Calculated properties

Task: estimate the DFT-PBEsol result for a neutral O interstitial (O(i)) in Ba-Ag-Al compound BaAg2Al2 in P4/nmm (30-atom cell).
Answer: near-Fermi-level density of states (DOS, window half-width ≈ 0.4 eV) 0.518 states/eV per atom

Q: What does r2SCAN+SOC give for the Sc-Pd-Au compound ScPd3Au3 in R-3?
A: The near-Fermi-level density of states (DOS, window half-width ≈ 0.4 eV) is 0.458 states/eV per atom.

Q: What does DFT-PBEsol give for the Zr-Cu-Bi compound Zr6CuBi2 in P31m?
A: The near-Fermi-level density of states (DOS, window half-width ≈ 0.4 eV) is 0.841 states/eV per atom.

Task: estimate the DFT-r2SCAN result for nickel aluminum arsenide (Ni5AlAs) in P4/mmm.
Answer: near-Fermi-level density of states (DOS, window half-width ≈ 0.4 eV) 0.363 states/eV per atom

Task: estimate the DFT-HSE06 result for a neutral V vacancy (next to 2 S, 2 Se and 8 V) in V5Se2S2 in C2/m (27-atom cell).
Answer: near-Fermi-level density of states (DOS, window half-width ≈ 0.4 eV) 0.481 states/eV per atom

Task: estimate the WC result for a neutral Ni vacancy (V(Ni)) in Sr-Ni-Al compound SrNi2Al9 in P6/mmm (24-atom cell).
Answer: near-Fermi-level density of states (DOS, window half-width ≈ 0.4 eV) 0.336 states/eV per atom

Q: What does DFT-r2SCAN give for yttrium iron gallium carbide (YFe2Ga2C) in P4/mmm (remark: doubtful: a missing or small moment may come from starting with too little spin, or none)?
A: The near-Fermi-level density of states (DOS, window half-width ≈ 0.4 eV) is 0.525 states/eV per atom.

Task: estimate the DFT-r2SCAN result for Pb incorporated on the Ge sublattice (Pb(Ge)) in tetragonal MoGe2 (1 in 18) (remark: doubtful: the average over energy may be far from the value at the Fermi level itself, and can even change the other way).
Answer: near-Fermi-level density of states (DOS, window half-width ≈ 0.4 eV) 0.214 states/eV per atom

Task: estimate the BEEF-vdW result for a neutral Ge-on-Pd antisite defect (Ge(Pd)) (4-fold site) in calcium palladium gallium germanide (CaPd2GaGe) in P4/nmm (30-atom cell).
Answer: near-Fermi-level density of states (DOS, window half-width ≈ 0.4 eV) 0.486 states/eV per atom

Task: estimate the WC result for a neutral Ga vacancy (10-fold site) in CaPdGa11 in P-1 (26-atom cell).
Answer: near-Fermi-level density of states (DOS, window half-width ≈ 0.4 eV) 0.355 states/eV per atom

Q: What does rev-vdW-DF2 give for a neutral Ag-on-Zn antisite (14-fold site) in AgCu2Zn3 in P4/mmm (24-atom cell) (remark: doubtful)?
A: The near-Fermi-level density of states (DOS, window half-width ≈ 0.4 eV) is 0.243 states/eV per atom.

Q: What does DFT (LDA) give for LaCu2GeSi in I4mm?
A: The near-Fermi-level density of states (DOS, window half-width ≈ 0.4 eV) is 0.271 states/eV per atom.